DFT results

| Crystal | Symmetry | Case | Theory | Remark | Result |
|---|---|---|---|---|---|
| monoclinic HfO2 | No. 14 | Lu_Hf-Zr_Hf, charge +1, spin 1, about C1 symmetry, nucleus: O with 2 Hf at 2.04 to 2.09 Å and 1 Lu at 2.13 Å, 2.84 Å from the atom with the most spin | HSE | - | isotropic ¹⁷O hyperfine coupling a -4.69 MHz; axial ¹⁷O hyperfine coupling b (A∥ = a + 2b) -2.41 MHz; quadrupole coupling eQVzz/h of ¹⁷O 1.32 MHz; field-gradient asymmetry η 0.37; net spin on the atom (in its Voronoi cell) 0.051 electrons; net s spin on the atom (in its PAW sphere) 0.002 electrons |
| alpha-Al2O3 | No. 167 | F_O-La_Al, charge 0, spin 1/2, about C1 symmetry, nucleus: O with 4 Al at 1.86 to 2.07 Å, 2.03 Å from the atom with the most spin | r2SCAN on HSE06 geometries | this charge is never the stable one; in a test radical the isotropic part was over 25% off the all-electron value | isotropic ¹⁷O hyperfine coupling a -104 MHz; axial ¹⁷O hyperfine coupling b (A∥ = a + 2b) -7.75 MHz |
| beta-Ga2O3 | No. 12 | C_O-Cl_O, charge 0, spin 1/2, on the O site with 3 Ga at a mean 1.91 Å and the O site with 4 Ga at a mean 2.01 Å, about Cs symmetry, nucleus: O with 4 Ga at 1.86 to 2.14 Å, 2.79 Å from the atom with the most spin, mean of 2 alike | PBEsol on HSE06 geometries | this charge is never the stable one | isotropic ¹⁷O hyperfine coupling a -13.5 MHz; axial ¹⁷O hyperfine coupling b (A∥ = a + 2b) -6.16 MHz; quadrupole coupling eQVzz/h of ¹⁷O -2.88 MHz; net spin on the atom (in its Voronoi cell) 0.036 electrons |
| baddeleyite (ZrO2) | - | Ge_Zr-Ti_Zr, charge +1, spin 1/2, about C1 symmetry, nucleus: O with 1 Ti at 1.91 Å and 2 Zr at 2.11 to 2.14 Å, 2.57 Å from the atom with the most spin | r2SCAN on HSE06 geometries | a lower, rearranged state exists; in a test radical the isotropic part was over 25% off the all-electron value | isotropic ¹⁷O hyperfine coupling a -4.84 MHz; axial ¹⁷O hyperfine coupling b (A∥ = a + 2b) -3.80 MHz |